Computed values

BLYP predicts that Ca2MgAl3 (R-3m) has a volume of 23.6 Å³ per atom.
BEEF-vdW predicts that Sc3LiIn3Si2 (P-62m) has a volume of 19.6 Å³ per atom.
GGA-PBEsol predicts that CuCdAlSe3 (Cm) (remark: without LO-TO splitting) has a highest zone-center phonon frequency of 370 cm⁻¹.
AM05 gives CaBiO2I (I4mm) a computed band gap of 1.96 eV.
r²SCAN gives ScAuO3 (Cmmm) a formation energy of -1.97 eV per atom.
r²SCAN predicts that Al4AsSb3 (P-4m2) has a mean electron effective mass of 0.21 electron masses.
GFN1-xTB (tight binding) predicts that SnGe5 (Imm2) (+4.5% biaxial strain in the (010) plane, other dimensions held) has a lowest optical phonon at the zone centre (negative if imaginary) of 60.98 cm⁻¹.
r²SCAN gives Sc2SnN (Immm) a volume of 19.9 Å³ per atom.
vdW-DF-cx predicts that CaCu2InS4 (I-42m) has a lowest optical phonon at the zone centre (negative if imaginary) of 90.36 cm⁻¹.
LDA predicts that LaInN (P4/nmm) (remark: doubtful: it includes the strain energy of another functional's geometry) has a formation energy of -0.75 eV per atom.
r2SCAN+SOC gives Nb2CuC (P6_3/mmc) a density of states within about 0.2 eV of the Fermi level of 0.642 states/eV per atom.
SevenNet-l3i5 (machine-learned potential) gives zircon gadolinium vanadate a lowest optical phonon at the zone centre (negative if imaginary) of 94.32 cm⁻¹.
MACE-MPA-0 (machine-learned potential) predicts that ScTaO4 (C2/c) has a volume of 11.4 Å³ per atom.
LDA predicts that Ta2Al3Co3 (C222) has a net magnetic moment of 0.00 μB per atom.
GGA-PBEsol gives Al4P3As (I-42m) a mean electron effective mass of 0.30 electron masses.
sX-LDA predicts that ZnMg3S3Se (R3m) (+1.5% biaxial strain in the (11-20) plane, other dimensions held) has a computed smallest direct gap of 2.665 eV.
HSE06 predicts that CsRbCa2As2 (P4mm) has a volume of 36.4 Å³ per atom.
HSE06 gives TiCuAl2 (P4/mmm) a density of states within about 0.2 eV of the Fermi level of 0.308 states/eV per atom and a mean Fermi velocity of 6.800 10⁵ m/s.
HSE06 gives BaCrNiAs2 (I-4m2) (at 12 GPa) (remark: doubtful) a computed band gap of 0.00 eV.
r2SCAN+D4 predicts that PoAlGaSe4 (I-4) has a static dielectric constant of 13.9.
PBEsol0 gives In4PAs2Sb (I-4) a computed band gap of 0.90 eV.
PBEsol+D3 gives MgGaAlS3Te (P1) a computed band gap of 2.26 eV.
r²SCAN predicts that B3N2P (Imm2) (+3.6% biaxial strain in the (100) plane, other dimensions held) has a computed smallest direct gap of 0.884 eV.
LDA predicts that ilmenite-type zinc metastannate (R-3) has a formation energy of -1.87 eV per atom.